Calculated properties

1. Sc$_2$CuGa$_8$ intermetallic in P4/mmm, #123, (001) surface plane: r²SCAN surface energy per unit area 1.06 J m-2
2. LuNiZnGe$_2$ (lutetium nickel zinc germanide) in I$\bar{4}$m2, #119, (116) surface plane, non-spin-polarized: PBEsol surface energy per unit area 1.19 J m-2
3. C1 Se2 (010) surface in Cmce, #64: r2SCAN+rVV10 surface energy per unit area 0.14 J m-2
4. BaW$_6$Te$_6$ (barium tungsten telluride) in P$\bar{6}$, #174, (51$\bar{6}$0) surface plane: r2SCAN+rVV10 surface energy per unit area 0.38 J m-2
5. ScTiRuRh in F-43m, (110) surface: r²SCAN surface energy per unit area 2.17 J m-2
6. Li$_2$IrAs (lithium iridium arsenide) in F$\bar{4}$3m, #216, (210) surface plane: r²SCAN surface energy per unit area 0.66 J m-2
7. Bi4 Hf3 Ir3 Lu1 Ni1 (11$\bar{2}$3) surface in R3m, #160, non-spin-polarized: r2SCAN+rVV10 surface energy per unit area 1.79 J m-2
8. Ba$_9$La$_2$Ti$_{12}$O$_{36}$ (barium lanthanum titanium oxide) in Cm, #8, (100) surface plane: r²SCAN (remark: may be polar) surface energy per unit area 1.09 J m-2
9. SrAl$_3$ intermetallic in Cmcm, #63, (100) surface plane: r²SCAN surface energy per unit area 0.85 J m-2
10. Ni$_2$V$_8$O$_{15}$ (nickel vanadium oxide) in C2/c, #15, (113) surface plane: r²SCAN surface energy per unit area 1.34 J m-2
11. BiP in C2/m, (001) surface: PBEsol surface energy per unit area 0.09 J m-2
12. ZnIn$_{22}$SnO$_{32}$ (zinc indium tin oxide) in R3m, #160, (02$\bar{2}$1) surface plane: r2SCAN+rVV10 surface energy per unit area 0.68 J m-2
13. MoCrC2 in P-6m2, (20-21) surface, no spin: r²SCAN surface energy per unit area 3.26 J m-2
14. CaBe$_2$Zn$_9$ intermetallic in I4$_1$/amd, #141, (310) surface plane: r²SCAN surface energy per unit area 1.25 J m-2
15. CsInSb4 in C2, (101) surface: r2SCAN+rVV10 (remark: perhaps lowered by a distortion) surface energy per unit area 0.40 J m-2
16. Ta$_8$MoGa$_2$Sn intermetallic in P4$_2$/mmc, #131, (213) surface plane: r²SCAN surface energy per unit area 2.13 J m-2
17. NbNOF6 in R3, (10-10) surface: r2SCAN+rVV10 (remark: perhaps lowered by a distortion) surface energy per unit area 0.14 J m-2
18. YNiAl2 in Cmcm, (010) surface, no spin: r²SCAN surface energy per unit area 1.44 J m-2
19. TiNiZn$_2$ intermetallic in Fm$\bar{3}$m, #225, (110) surface plane, non-spin-polarized: r²SCAN surface energy per unit area 1.76 J m-2
20. Cr$_2$TiO$_5$ (chromium titanium oxide) in C2/c, #15, (11$\bar{2}$) surface plane: r2SCAN+U surface energy per unit area 1.50 J m-2
21. As1 O5 Ru1 Th3 (103) surface in P4/nmm, #129: r²SCAN surface energy per unit area 1.11 J m-2
22. ordered Ta$_{0.5}$Nb$_{0.5}$N (10$\bar{1}$1) surface in P6$_3$/mmc, #194: r²SCAN surface energy per unit area 2.85 J m-2
23. ReAlSi (rhenium aluminum silicide) in P4/nmm, #129, (001) surface plane: r²SCAN surface energy per unit area 2.24 J m-2
24. Cd1 In2 Si1 Te4 (321) surface in I$\bar{4}$2m, #121: r²SCAN surface energy per unit area 0.21 J m-2
25. AgMg$_2$InSe$_4$ (silver magnesium indium selenide) in Cm, #8, (31$\bar{3}$) surface plane: r2SCAN+rVV10 surface energy per unit area 0.54 J m-2
26. Bi2 Ge1 Te4 (0001) surface in R$\bar{3}$m, #166: r2SCAN+rVV10 surface energy per unit area 0.15 J m-2
27. BiAlSe$_2$ (bismuth aluminum selenide) in R$\bar{3}$m, #166, (01$\bar{1}$5) surface plane: r2SCAN+rVV10 surface energy per unit area 0.41 J m-2
28. SrOs$_3$RhB$_4$ (strontium osmium rhodium boride) in Pc, #7, (101) surface plane: r²SCAN surface energy per unit area 1.94 J m-2
29. LuCu$_2$Zn$_2$P$_3$ (lutetium copper zinc phosphide) in R$\bar{3}$m, #166, (10$\bar{1}$4) surface plane: r²SCAN surface energy per unit area 0.55 J m-2
30. 2H-WTe$_2$ (0001) surface in P6$_3$/mmc, #194: r2SCAN+rVV10 surface energy per unit area 0.16 J m-2
31. B3 Ni12 P1 (001) surface in Pm, #6, non-spin-polarized: PBEsol surface energy per unit area 2.49 J m-2
32. TiSn$_2$O$_4$ (titanium tin oxide) in P4$_2$/mbc, #135, (100) surface plane: r²SCAN surface energy per unit area 0.29 J m-2